DFT results

r²SCAN predicts that YPuO2Te in I4mm has an energy above hull of 4 meV/atom, a cohesive energy of 6.14 eV/atom, a density of 8.24 g/cm³ and a formation energy with spin-orbit coupling of -3.069 eV/atom.
r²SCAN gives Y4CoTe in Pnma a states at Fermi level with spin-orbit coupling of 0.50 per eV per atom.
r2SCAN+U predicts that MnAuPaO6 in P42nm has an energy above hull of 199 meV/atom, a density of 8.30 g/cm³ and a formation energy with spin-orbit coupling of -2.039 eV/atom.
r²SCAN predicts that ScRhPtGa in I-4m2 has a shear modulus of 73.9 GPa, a Young's modulus of 195 GPa, a Poisson ratio of 0.32, a density of 11.2 g/cm³, a hydrostatic bulk modulus of 178 GPa and a universal anisotropy index of 0.74.
r²SCAN predicts that Pb2Cu3B4O11 in P2/c has an electron mass (along b) of 25 m_e and an electron mass (at 3° from c) of 32 m_e.
HSE06 predicts that RbPaOS2 in P2_1/m has a calculated least direct gap of 3.49 eV, a calculated band gap with spin-orbit coupling of 3.39 eV and a calculated least direct gap with spin-orbit coupling of 3.46 eV.
r2SCAN+rVV10 shifted to the HSE06 gap predicts that K2YPuS4 in P2/m has a calculated onset above band gap of 0.26 eV, an onset of direct absorption at 10 per μm of 3.56 eV, a direct absorption at 589 nm of 0.13 per μm and an efficiency of an ideal solar cell 0.5 μm thick by direct absorption of 14.6 %.
r2SCAN+U+rVV10 gives MnIn5Br8 in R3m a nearest neighbours (Mn–Br) of 2.50 Å and a nearest neighbours (In–Br) of 2.71 Å.
r²SCAN predicts that YPd6In5 in Cmmm has a colour CIELAB (L*) of 78, a colour CIELAB (a*) of 1, a colour CIELAB (b*) of 4 and a colour CIELAB (C*) of 4.
r²SCAN predicts that Ca2Ru3RhSi4 in P-4m2 has an interband ε2 (3 eV) of 10 and an interband ε2 (5 eV) of 6.3.
r²SCAN predicts that LiRaLaTeO6 in F-43m has a volume of 13.2 Å³ per atom.
r²SCAN predicts that Sc3Ni8Sn in P3m1 has a field gradient Vzz (Sn) of -1.73 ×10²¹ V/m² and a field gradient's asymmetry (Sn) of 0.00.
HSE06 gives Ca2EuBi2 in P-3m1 a calculated band gap of 1.28 eV.
r2SCAN+U gives BiMg30CoO32 in P4/mmm a volume of 9.6 Å³ per atom.
HSE06 predicts that SrErIO6 in P-31c (remark: 4f levels left out) has a calculated band gap of 4.54 eV.
r²SCAN predicts that Sr2YPt4Zn3 in P-4m2 (remark: metallic, and in good metals electrons carry most of the heat) has a bulk over shear modulus of 3.31, a longitudinal sound speed of 3.55 km/s, a transverse sound speed of 1.65 km/s, a mean sound speed of 1.86 km/s, a Debye temperature of 200 K and a minimum lattice thermal conductivity of 0.50 W/(m K).
HSE06 predicts that Ag2Co3(P2O7)2 in P-1 has a calculated band gap of 3.61 eV.
r2SCAN+rVV10 gives C16H12Cl2O2 in P-1 an electrons per atom (filled shells, C 2p) of 2.7, a band centre from the valence band top (filled shells, C 2p) of -4.52 eV, an electrons per atom (filled shells, H 1s) of 0.7, a band centre from the valence band top (filled shells, H 1s) of -5.63 eV, an electrons per atom (filled shells, O 2p) of 4.5 and a band centre from the valence band top (filled shells, O 2p) of -3.27 eV.
r²SCAN gives K3Sc2PaS6 in C2/m a sizes of spin moments (with spin-orbit coupling, Sc) of 0.17 μB and a sizes of spin moments (with spin-orbit coupling, Pa) of 0.90 μB.
r2SCAN+rVV10 predicts that Sn4Bi in R-3m has an interband ε2 (3 eV) of 10 and an interband ε2 (5 eV) of 1.3.
r²SCAN predicts that Tl2Cu3(SeO3)6 in P-1 has a net moment of 0.00 μB per atom.
r²SCAN gives Ag2AuSb in I4/mmm a plasma frequency of 7.16 eV, a rms Fermi velocity of 10.9 ×10⁵ m/s, a resistivity times mean free path of 10.8 ×10⁻¹⁶ Ω m², a lowest plasma frequency of 6.70 eV, a highest plasma frequency of 7.39 eV and a resistivity times mean free path along best axis of 10.3 ×10⁻¹⁶ Ω m².
r²SCAN gives La3IrPd2 in Cmmm a reflectance (450 nm) of 49 %, a reflectance (550 nm) of 53 %, a reflectance (633 nm) of 49 % and a reflectance (650 nm) of 49 %.
r2SCAN+rVV10 predicts that ZrGeTeSe3 in Cmc2_1 has an elastic constant (C11) of 109 GPa, an elastic constant (C12) of 11.5 GPa, an elastic constant (C13) of 14.4 GPa, an elastic constant (C22) of 25.3 GPa, an elastic constant (C23) of 17.3 GPa and an elastic constant (C33) of 63.5 GPa.